formula  method  remark  result
orthorhombic W2C(101)/cubic NiAl(111) interface  r2SCAN+rVV10  -  work of separation per unit area 4.68 J/m2; shortest distance across the interface 1.99 Å; contact potential difference Φ(film) − Φ(substrate) -0.14 eV
RuAl(110) deposited on C-terminated W2C(110) (ζ-Fe2N structure)  r2SCAN+rVV10  -  interface separation energy 3.80 J/m2; adhesion energy W_ad (capped at twice the metal's surface energy) 3.80 J/m2; θ_c 66 degrees; interlayer distance at the interface 1.79 Å
D03 Fe3Al(110)/rutile IrO2(100) interface  r2SCAN+rVV10  -  work of separation per unit area 3.86 J/m2; shortest distance across the interface 1.78 Å; contact potential difference Φ(film) − Φ(substrate) -1.46 eV
hexagonal K3P(10-10)/orthorhombic Ca2SiO4(010) interface  r2SCAN+rVV10  -  work of separation per unit area 1.01 J/m2; shortest distance across the interface 2.53 Å; interfacial dipole -0.19 eV
tetragonal SmSF(001)/cubic ZnSe(110) interface  r2SCAN+rVV10  -  work of separation per unit area 0.66 J/m2; shortest distance across the interface 2.42 Å; interfacial dipole -0.27 eV
D88 Ti5Si3(10-10)/cubic CdSe(110) interface  r2SCAN+rVV10  this method failed a lab check: work of separation  work of separation per unit area 2.17 J/m2
α-Ta(111)/trigonal Ge2As2Te5(0001) interface  r2SCAN+rVV10  this method failed a lab check: work of separation  work of separation per unit area 3.10 J/m2
β-MoTe2(001)/monoclinic SrSiO3(10-1) interface  r2SCAN+rVV10  this method failed a lab check: work of separation  work of separation per unit area 0.24 J/m2